Computed values

DFT-r2SCAN gives Sr$_2$Mg$_3$O$_5$ (C2/m) a ΔE$_f$ of -2.90 eV/atom.
DFT-r2SCAN gives Sr$_5$P$_2$O$_2$ (P4$_2$/mbc) a ΔE$_f$ of -2.02 eV/atom.
DFT-r2SCAN gives Fe$_4$Ir$_3$Ga (R$\bar{3}$m) a ΔE$_f$ of -0.23 eV/atom.
DFT-r2SCAN predicts that Mg$_3$NbFeCo (F$\bar{4}$3m) has a ΔE$_f$ of 0.08 eV/atom.